First-principles data

r2SCAN meta-GGA predicts that a (010) slab of Ag$_2$F$_4$Pd (~9 Å thick, indexed on the ordered crystal's axes, outermost F replaced by H) has a valence band maximum below the vacuum level of 5.83 eV. r2SCAN meta-GGA gives Fe substituting for Nb in Ta2NbO6 (P42/mnm) (1 in 4) a max. atomic spin moment m$_s$ of 3.477 μB. DFT (PBEsol) predicts that Ge$_2$Hf$_2$Ta (P4/mbm) has a mean atomic volume of 17.6 Å³/atom. DFT-LDA gives SrMgSe2 (R-3m) a CBM effective mass of 0.16 m_e. r2SCAN meta-GGA gives a scandium-for-zirconium substitution (Sc$_\text{Zr}$) (site 1 of 3) in Co$_3$HfZr$_2$ (P$\bar{3}$m1) (1 out of 12) a D(E) averaged from about 0.4 eV below to about 0.4 eV above E$_F$ of 0.503 states/eV per atom, a spin polarization P close to the Fermi level of 58.20 %, a total magnetization of the cell of 16.56 μB and a max. atomic spin moment m$_s$ of 1.462 μB. HSE06 hybrid DFT gives Cs4RhO4 (C2/m) a mean Cs–neighbor distance (4 nearest neighbors) of 2.987 Å. r2SCAN meta-GGA gives A15 BiNb$_3$ a D(E) averaged from about 0.4 eV below to about 0.4 eV above E$_F$ of 0.579 states/eV per atom. r2SCAN meta-GGA predicts that a freestanding sheet of chromium(III) oxide chloride (CrOCl) (Pmmn) (2L) has a valence band maximum below the vacuum level of 6.44 eV. r2SCAN meta-GGA gives a cadmium-for-aluminum substitution (Cd$_\text{Al}$) (12-fold site) in G-phase Al$_{16}$Ni$_7$Ti$_6$ (1 out of 16) a lattice constant a of 11.80 Å, an average nearest-neighbor distance at the 12-coordinate dopant site of 2.730 Å and a ΔV/V (per-atom volumes) of 1.657 %. r2SCAN meta-GGA gives a hafnium-for-titanium substitution (Hf$_\text{Ti}$) (site 2 of 2) in AgAl$_3$Ti$_2$ (P3m1) (1 out of 8) a ΔE$_{sub}$ of 0.24 eV. HSE06 hybrid DFT predicts that a lithium-for-magnesium substitution (Li$_\text{Mg}$) in Mg$_2$Rh$_2$Sr (I4/mmm) (1 out of 10) has a D(E) averaged from about 0.4 eV below to about 0.4 eV above E$_F$ of 0.340 states/eV per atom. DFT-LDA gives a neutral platinum vacancy (V$_\text{Pt}$) in cubic Laves phase Pt$_2$Yb (Yb-rich limit, 24-atom supercell) a defect formation enthalpy ΔH$_f$ of 1.10 eV.